| formula | space group | system | experimental value | theory | remark | E_vac − E_VBM [eV] |
|---|---|---|---|---|---|---|
| (111)-oriented β-lead difluoride surface | - | 6.8 Å film | - | optB88-vdW | - | 6.79 |
| (112̄0)-oriented InAuTe₂ surface | P3m1 | 9.3 Å film | - | LDA | - | 5.14 |
| GaIn₅Se₄S₂ | Cm | freestanding sheet, 1 layer | - | HSE06@PBE | doubtful | 6.42 |
| (001)-oriented rock salt gallium mononitride surface | Fm3̄m | 8.5 Å film | GaN (P63mc): ionisation energy = 7.5 eV (p-type; sum of electron affinity and band gap) | revPBE+D3(BJ) | - | 4.57 |
| (0001)-oriented beta-trisilicon tetranitride surface | - | 5.8 Å film | - | PBEsol | - | 6.24 |
| BiAsSe₂Te | R3m | freestanding sheet, 3 layers | - | PBE+D3(BJ) | doubtful | 5.45 |
| SnO2 | I-4 | (100) surface, 10.0 Å film | SnO2 (P42/mnm): ionisation energy = 7.9 eV (valence band maximum relative to vacuum) | LDA | - | 8.27 |
| SnGeSeTe | R3m | (11-20) surface, 4.2 Å film | - | revPBE | - | 4.51 |
| hexagonal La2O3 | P-3m1 | (11-20) surface, 7.8 Å film | - | r²SCAN | - | 4.10 |
| (112̄0)-oriented AlInN₂ surface | R3m | 6.6 Å film | - | HSE06@PBE | - | 6.04 |
| Al3PAsSb | Cm | (010) surface, 6.1 Å film | - | r²SCAN | - | 5.51 |
| low quartz (silicon(IV) oxide) | - | (0001) slab, 5.5 Å film | SiO2 (amorphous): ionisation energy = 9.4 eV | LDA | - | 8.56 |